Task: estimate the r2SCAN+rVV10//rev-vdW-DF2 result for the reaction HfH(cyclo[CCHCHCHCH])(NH)Cl* → HfH(NH)Cl* + cyclo[CCHCHCHCH]* on Hf/N-terminated HfN(100) (remark: this method puts whole depositions too far uphill).
Answer: ΔrE for separately adsorbed species 0.98 eV

Task: estimate the transition-state theory on r2SCAN+rVV10 result for the reaction Se-Se + H2O → Se-OH + H-Se of one molecule with one Se-Se bond in amorphous As2Se3 (at one 2.36 Å bond picked as typical, with the attacked Se bonded to 1 Se and 1 As, and the leaving Se to 1 Se and 1 As at an angle of 108° to the bond) (remark: not checked against measurements; a learned potential made the glass; may be several orders of magnitude too high; the highest of 2 saddles; no tunnelling or back reaction).
Answer: intrinsic rate constant at 25 °C with the molecule in place at the bond (log10 of the value in s⁻¹) -29.6 and log10(r/s⁻¹) for the per-bond rate r at 25 °C and an equilibrium gas pressure of 1 bar -30.2

Task: estimate the r2SCAN result for He at an interstitial site (He_i) in ZrSiO4 (zirconium orthosilicate) (I41/amd) (lowest-energy structure on the migration pathway) (remark: not checked against measurements).
Answer: lowest principal value of the force dipole tensor at defect charge q = 0 (positive when it dilates the crystal) 0.4 eV, second-largest principal component of the elastic dipole tensor for charge state 0 (positive if the defect expands the lattice) 2.2 eV and highest principal component of the elastic dipole tensor, P_max (charge state 0, positive for expansion of the host) 6.4 eV

Q: What does r2SCAN give for ZrO2 in the tetragonal P42/nmc phase with 3.12% barium and 3.12% tungsten substitution on the cation sublattice (fully relaxed, single Zr30BaWO64 SQS) (remark: not checked against measurements)?
A: The shortest pseudocubic lattice parameter is 5.117 angstrom, the intermediate pseudocubic lattice parameter is 5.124 angstrom and the longest pseudocubic lattice constant is 5.301 angstrom.

Q: What does r2SCAN give for an O atom (bonded to 3 Ga; 2.93 Å from the defect) at an O vacancy holding one H (charge +1; as H on metal; the missing O was bonded to 2 Ga and 1 Zn; nearest metals Zn at 1.9 Å, Ga at 2.0 Å, Ga at 2.4 Å, Zn at 3.2 Å and Ga at 3.3 Å) in amorphous gallium zinc oxide with an atomic Ga:Zn ratio of 1:2 (remark: not checked against measurements; a learned potential made the glass; without the cell's charged background, about 0.2 eV higher per unit of positive charge; with the core hole its sign may differ)?
A: The O 1s XPS binding energy shift (initial-state approximation) referenced to the mean of all O sites in the defect-free film is 0.34 eV and the O 1s binding energy shift without final-state effects, relative to the same atom in the absence of the defect is 0.18 eV.

Q: What does G₀W₀@r2SCAN + r2SCAN relaxation energies give for Au at an interstitial site (Au_i) in cubic boron monoarsenide (F-43m) (remark: a lower state may be missing; not converged with the cell's size; spin-orbit coupling matters here, and is left out; less sure for a partly filled d or f shell; a charge may not be stable; not checked against measurements)?
A: The ε(0/−) − Ev is 1.62 eV.

Task: estimate the r2SCAN result for a Zn atom (bonded to 5 O; to 4 O without the defect; 2.50 Å from the defect) at an O vacancy holding two H (charge +2; as one H on metal and a hydroxyl; the missing O was bonded to 1 Ga and 3 Zn; nearest metals Zn at 1.8 Å, Zn at 1.9 Å, Ga at 2.2 Å, Zn at 2.9 Å and Ga at 3.3 Å) in non-crystalline In–Ga–Zn oxide with [In]:[Ga]:[Zn] = 1:3:2 (remark: not checked against measurements; a learned potential made the glass; without the cell's charged background, about 0.2 eV higher per unit of positive charge; with the core hole its sign may differ).
Answer: Zn 1s XPS binding energy shift (initial-state approximation) referenced to the mean of all Zn sites in the defect-free film -0.41 eV and Zn 1s binding energy shift without final-state effects, relative to the same atom in the absence of the defect 0.07 eV

Q: What does RPBE give for a lone Ti adatom on 1.5% biaxially compressed Ni(111) (remark: the same calculation in r2SCAN+rVV10 missed its lab check on metal adatoms)?
A: The adatom adsorption energy, E_ads = E(slab+atom) − E(slab) − E(atom) is -4.889 eV.